| Formula | Symmetry | Case | Method | Remark | E_bind (> 0 attractive, < 0 repulsive) [eV] |
|---|---|---|---|---|---|
| hexagonal Ru | No. 194 | substitutional Ti-P pair (both on Ru sites), supercell of 96 sites, pair distance 2.78 Å, ideal sites 2.71 Å apart, 4 shared host neighbours | RPBE on rescaled r2SCAN geometries | the same calculation in r2SCAN missed its lab check on indium's pairs in Cu and Ag; the interaction reaches far, so further shells and periodic images may matter | 0.098 |
| Mo | Im-3m | Al-H pair (Al on Mo's site and interstitial H), 108-site supercell, 3.62 Å apart, sharing 1 host neighbour, H beside 4 Mo | r²SCAN | not checked against measurements | 0.049 |
| cubic Rh | No. 225 | Al_Rh + N_i defect complex, separated by 4.27 Å, 1 host atom adjacent to both, 6 Rh around N, 108-site supercell | r²SCAN | not checked against measurements | 0.069 |
| cubic Co | No. 225 | Mn_Co + O_i defect complex, cell with 108 lattice sites, defect–defect distance 1.84 Å, 3 bridging host atoms, O 3-fold coordinated to Co | PBEsol on rescaled r2SCAN geometries | not checked against measurements | -0.364 |